DFT results

* gas-phase formation of NiH(CH2CHCH2) and CH2CHCH2SiH2SiH3 from Ni(CH2CHCH2)2 and Si2H6 via ligand exchange: ωB97M-V//ωB97X-D3(BJ) (remark: not checked against measurements) reaction enthalpy at 298 K 132.6 kJ/mol, Gibbs energy of reaction at 100 °C and 1 bar 115.0 kJ/mol, Gibbs energy of reaction at 200 °C and 1 bar 110.8 kJ/mol, Gibbs energy of reaction at 300 °C and 1 bar 106.8 kJ/mol, Gibbs energy of reaction at 400 °C and 1 bar 102.8 kJ/mol
* gas-phase reaction cymene → cyclo[C(C(CH3)2)CHCHC(CH3)CHCH] + H, cymene: p-cymene: CCSD(T)//PBE0-D3(BJ) (remark: not checked against measurements) reaction enthalpy at 298 K 364.9 kJ/mol
* the gas-phase silylation Pt(CH3)2(cod) + Si2H6 → Pt(SiH3)(CH3)(cod) + SiH3CH3, cod: 1,5-cyclooctadiene: r2SCAN-D4//ωB97X-D3(BJ) (remark: not checked against measurements) reaction enthalpy at 298 K -85.7 kJ/mol
* the gas-phase reaction Sc(acac)3 → Sc(acac)2(CH3) + CH3C(O)CHCO, acac: acetylacetonate: ωB97M(2)//PBE0-D3(BJ) (remark: not checked against measurements) reaction enthalpy at 298 K 359.7 kJ/mol
* gas-phase oxidative addition Ir(C2H4)(acac) + NH3 → IrH(C2H4)(acac)(NH2), acac: acetylacetonate: r2SCAN-D4//ωB97X-D3(BJ) (remark: the same calculation in ωB97M-V missed its lab check on transition metals' reaction enthalpies) reaction enthalpy at 298 K -137.5 kJ/mol
* the gas-phase reaction Mo(N(CH3)2)4 → Mo(N(CH3)2)3(CH3N) + CH3: r2SCAN+rVV10//PBE0-D3(BJ) (remark: not checked against measurements) reaction enthalpy at 298 K 141.8 kJ/mol
* AlH(CH3)2 + HI → Al(CH3)2I + H2 (gas-phase protonolysis): CCSD(T)//ωB97X-D3(BJ) reaction enthalpy at 298 K -149.6 kJ/mol
* the gas-phase reaction Ge(OEt)2 → Ge(OH)(OEt) + C2H4: PBE0-D3(BJ) (remark: not checked against measurements) reaction enthalpy at 298 K 67.1 kJ/mol, reaction entropy at 298 K and 1 bar 160 J/(mol K)
* gas-phase reaction MoCl5 + SiH(OSiH3)3 → MoHCl4 + SiCl(OSiH3)3, second reactant: a molecular model of a hydride; surface modeled: silica: r2SCAN-D4//ωB97X-D3(BJ) (remark: not checked against measurements) reaction enthalpy at 298 K -38.0 kJ/mol
* the gas-phase reaction CH3CH2CH3 → CH3CHCH3 + H: rev-vdW-DF2//PBE0-D3(BJ) (remark: not checked against measurements) reaction enthalpy at 298 K 402.4 kJ/mol
* gas-phase reaction C2H6 → C2H4 + H2: RPBE//PBE0-D3(BJ) (remark: not checked against measurements) reaction enthalpy at 298 K 126.4 kJ/mol
* insertion reaction Nb(CH3)3Cl2 + SiH2 → Nb(SiH2CH3)(CH3)2Cl2 in the gas phase: r2SCAN-D4//ωB97X-D3(BJ) (remark: the same calculation in ωB97M-V missed its lab check on transition metals' reaction enthalpies) reaction enthalpy at 298 K -250.6 kJ/mol
* gas-phase reaction Mg(Me-amd)2 + H2O → Mg(OH)(Me-amd) + HMe-amd, Me-amd: N,N'-dimethylacetamidinato: PBE0-D3(BJ) (remark: not checked against measurements) reaction enthalpy at 298 K 53.1 kJ/mol, reaction entropy at 298 K and 1 bar 46 J/(mol K)
* gas-phase reaction Be(OiPr)2 → BeH(OiPr) + Me2CO: r2SCAN-D4//PBE0-D3(BJ) (remark: not checked against measurements) reaction enthalpy at 298 K 185.9 kJ/mol
* gas-phase reaction CH2NCCH → CH2N + CHC: CCSD(T)//PBE0-D3(BJ) (remark: not checked against measurements) reaction enthalpy at 298 K 437.7 kJ/mol
* gas-phase formation of MoCl3I and SiH2ClI from MoCl4 and SiH2I2 via ligand exchange: PW6B95-D3(BJ)//ωB97X-D3(BJ) (remark: not checked against measurements) reaction enthalpy at 298 K -22.6 kJ/mol
* gas-phase reaction CF2CCHC(CF2)OH → CF2CCC(CF2)OH + H: CCSD(T)//PBE0-D3(BJ) (remark: not checked against measurements) reaction enthalpy at 298 K 384.8 kJ/mol
* gas-phase reaction Mo(N(CH3)2)4 → MoH(N(CH3)2)3 + CH3NCH2: r2SCAN-D4//PBE0-D3(BJ) (remark: not checked against measurements; a ground state's spin is unsure) reaction enthalpy at 298 K 171.0 kJ/mol
* gas-phase reaction Hf(NMe2)3(OiPr) → Hf(NMe2)3(OH) + propene: CCSD(T)//PBE0-D3(BJ) (remark: not checked against measurements) reaction enthalpy at 298 K 68.9 kJ/mol
* HfF4 + SiH3N(CH3)2 → Hf(N(CH3)2)F3 + SiH3F (ligand exchange, gas phase): r2SCAN-D4//ωB97X-D3(BJ) (remark: not checked against measurements) reaction enthalpy at 298 K 24.5 kJ/mol
* the gas-phase reaction C6H6 → cyclo[CCHCHCHCHCH] + H: CCSD(T)//PBE0-D3(BJ) reaction enthalpy at 298 K 470.5 kJ/mol
* gas-phase reaction In(NEtMe) → In(NHMe) + C2H4: r2SCAN-D4//PBE0-D3(BJ) (remark: not checked against measurements) reaction enthalpy at 298 K 91.7 kJ/mol
* gas-phase reaction Ti(C5Me5)(OMe)3 + H2 → Ti(C5Me5)H(OMe)2 + MeOH: ωB97M-V//PBE0-D3(BJ) (remark: not checked against measurements) reaction enthalpy at 298 K 112.5 kJ/mol, Gibbs energy of reaction at 298 K and 1 bar 98 kJ/mol, Gibbs energy of reaction at 500 K and 1 bar 87 kJ/mol, Gibbs energy of reaction at 700 K and 1 bar 78 kJ/mol
* gas-phase reaction IrF3 → IrF2 + F: PBE0-D3(BJ) (remark: not checked against measurements) reaction enthalpy at 298 K 301.8 kJ/mol, reaction entropy at 298 K and 1 bar 110 J/(mol K)